NbCl* + H* → Nb* + HCl* on an Si-terminated NbSi2(10-12) slab was studied in harmonic transition-state theory on r2SCAN+rVV10//rev-vdW-DF2 (remark: the same calculation in rev-vdW-DF2 missed its lab check on barriers), where its 200 °C forward rate constant per site at unit coverages, log10(k/s⁻¹) equals -18.4, its 300 °C forward rate constant per site at unit coverages, log10(k/s⁻¹) equals -12.9 and its 400 °C forward rate constant per site at unit coverages, log10(k/s⁻¹) equals -9.0. Within harmonic transition-state theory on optB88-vdW//rev-vdW-DF2, the reaction Ir(acac)* → Ir* + acac* on Al/Ir-terminated IrAl(110) (acac: acetylacetonate) (remark: the same calculation in rev-vdW-DF2 missed its lab check on barriers; the saddle is mainly another motion than the bond's breaking) is found to have a log₁₀ of the forward rate constant k_f (s⁻¹) at 200 °C of 1.9, a log₁₀ of the forward rate constant k_f (s⁻¹) at 300 °C of 3.8, a log₁₀ of the forward rate constant k_f (s⁻¹) at 400 °C of 5.2 and a log10 of the reverse rate coefficient in s⁻¹ per surface site at 300 °C, for unit coverages of the reacting species of 4.4. Within harmonic transition-state theory on RPBE//rev-vdW-DF2, the ε-TaN(10-11) surface reaction Ta(NH)F4(ad) + H(ad) → Ta(NH)F3(ad) + HF(ad) (N termination) (remark: only an estimate, as no saddle converged; a reactant or product has no intact minimum) is found to have a 200 °C forward rate constant per site at unit coverages, log10(k/s⁻¹) of -14.1, a 300 °C forward rate constant per site at unit coverages, log10(k/s⁻¹) of -9.2 and a 400 °C forward rate constant per site at unit coverages, log10(k/s⁻¹) of -5.7. the bimolecular surface reaction of WOF4 and AlH2 adsorbates to WOF3 and AlH2F adsorbates on the (110) face of tungsten was studied in harmonic transition-state theory on r2SCAN+rVV10//rev-vdW-DF2 (remark: the same calculation in rev-vdW-DF2 missed its lab check on barriers), where its 200 °C forward rate constant per site at unit coverages, log10(k/s⁻¹) equals 8.9, its 300 °C forward rate constant per site at unit coverages, log10(k/s⁻¹) equals 9.4, its 400 °C forward rate constant per site at unit coverages, log10(k/s⁻¹) equals 9.8 and its log10 of the reverse rate coefficient in s⁻¹ per surface site at 300 °C, for unit coverages of the reacting species equals -6.7. Within harmonic transition-state theory on rev-vdW-DF2, NH2 dissociation to NH + H on Ir(211) with 9.1 preadsorbed NH per nm² (slab cell with a surface area of 1.09 nm²) (remark: this method missed its lab check on clean surfaces' barriers; the layer rearranges into a higher form than its reference, and a lower one may exist) is found to have a log₁₀ of the forward rate constant k_f (s⁻¹) at 200 °C of 2.6, a log₁₀ of the forward rate constant k_f (s⁻¹) at 300 °C of 4.4, a log₁₀ of the forward rate constant k_f (s⁻¹) at 400 °C of 5.7 and a log10 of the reverse rate coefficient in s⁻¹ per surface site at 300 °C, for unit coverages of the reacting species of 9.2. SiBr3* → SiBr2* + Br* on the Si-terminated C54-TiSi2(111) surface was studied in harmonic transition-state theory on r2SCAN+rVV10//rev-vdW-DF2 (remark: the same calculation in rev-vdW-DF2 missed its lab check on barriers), where its log₁₀ of the forward rate constant k_f (s⁻¹) at 200 °C equals 11.1, its log₁₀ of the forward rate constant k_f (s⁻¹) at 300 °C equals 11.4, its log₁₀ of the forward rate constant k_f (s⁻¹) at 400 °C equals 11.5 and its log10 of the reverse rate coefficient in s⁻¹ per surface site at 300 °C, for unit coverages of the reacting species equals 10.4. Mo(cyclo-CCHCHCHCH)(CO)2(NO)* → Mo(CO)2(NO)* + cyclo-CCHCHCHCH* on Mo(111) was studied in harmonic transition-state theory on r2SCAN+rVV10//rev-vdW-DF2 (remark: the same calculation in rev-vdW-DF2 missed its lab check on barriers; the barrier may be far too high, as the path may not begin at the reactant's lowest pose; no saddle was found on the path), where its log₁₀ of the forward rate constant k_f (s⁻¹) at 200 °C equals 10.6, its log₁₀ of the forward rate constant k_f (s⁻¹) at 300 °C equals 11.4, its log₁₀ of the forward rate constant k_f (s⁻¹) at 400 °C equals 12.0 and its log10 of the reverse rate coefficient in s⁻¹ per surface site at 300 °C, for unit coverages of the reacting species equals 2.5. Within harmonic transition-state theory on rev-vdW-DF2, the reaction Rh(EtCp)* → Rh(cyclo[C(CHCH3)CHCHCHCH])* + H* on Rh(211) (remark: this method missed its lab check on barriers) is found to have a log₁₀ of the forward rate constant k_f (s⁻¹) at 200 °C of 8.2, a log₁₀ of the forward rate constant k_f (s⁻¹) at 300 °C of 9.1, a log₁₀ of the forward rate constant k_f (s⁻¹) at 400 °C of 9.7 and a log10 of the reverse rate coefficient in s⁻¹ per surface site at 300 °C, for unit coverages of the reacting species of 5.1. the reaction CH3CO* → CH2CO* + H* on Ru(0001) was studied in harmonic transition-state theory on r2SCAN+rVV10//rev-vdW-DF2 (remark: the same calculation in rev-vdW-DF2 missed its lab check on barriers), where its log₁₀ of the forward rate constant k_f (s⁻¹) at 200 °C equals 9.2, its log₁₀ of the forward rate constant k_f (s⁻¹) at 300 °C equals 9.7, its log₁₀ of the forward rate constant k_f (s⁻¹) at 400 °C equals 10.0 and its log10 of the reverse rate coefficient in s⁻¹ per surface site at 300 °C, for unit coverages of the reacting species equals 6.9. the reaction CH3N(CH3)CHC(CH3)O* → CH3N(CH)CH3* + CH3CO* on Ni-terminated δ-Ni2Si(100) (axes b < a < c) was studied in harmonic transition-state theory on r2SCAN+rVV10//rev-vdW-DF2 (remark: the same calculation in rev-vdW-DF2 missed its lab check on barriers), where its log₁₀ of the forward rate constant k_f (s⁻¹) at 200 °C equals 0.7, its log₁₀ of the forward rate constant k_f (s⁻¹) at 300 °C equals 3.2, its log₁₀ of the forward rate constant k_f (s⁻¹) at 400 °C equals 4.9 and its log10 of the reverse rate coefficient in s⁻¹ per surface site at 300 °C, for unit coverages of the reacting species equals 5.0. the reaction CH3NH2* → CH2NH2* + H* on Al/Sc-terminated Al3Sc(111) was studied in harmonic transition-state theory on optB88-vdW//rev-vdW-DF2 (remark: the same calculation in rev-vdW-DF2 missed its lab check on barriers), where its log₁₀ of the forward rate constant k_f (s⁻¹) at 200 °C equals -0.7, its log₁₀ of the forward rate constant k_f (s⁻¹) at 300 °C equals 1.6, its log₁₀ of the forward rate constant k_f (s⁻¹) at 400 °C equals 3.2, its log10 of the reverse rate coefficient in s⁻¹ per surface site at 300 °C, for unit coverages of the reacting species equals 2.4 and its base-10 logarithm of the reactive sticking coefficient at 300 °C equals -4.8. AlHCl_ads → AlH_ads + Cl_ads on aluminum-terminated Al3Ti(110) was studied in harmonic transition-state theory on RPBE//rev-vdW-DF2, where its log₁₀ of the forward rate constant k_f (s⁻¹) at 200 °C equals 8.8, its log₁₀ of the forward rate constant k_f (s⁻¹) at 300 °C equals 9.5, its log₁₀ of the forward rate constant k_f (s⁻¹) at 400 °C equals 10.1 and its log10 of the reverse rate coefficient in s⁻¹ per surface site at 300 °C, for unit coverages of the reacting species equals 12.1.